DFT results

When hexagonal UPtAs (space group P63/mmc) is calculated with r2SCAN, the largest atom-resolved magnetic moment is 2.53 Bohr magnetons, the saturation magnetisation μ_0M_s is 0.00 T, the magnitude of the spin polarization at the Fermi level is 0.0 % and the energy advantage of parallel spin alignment over the best alternative arrangement is -7.2 meV per magnetic atom.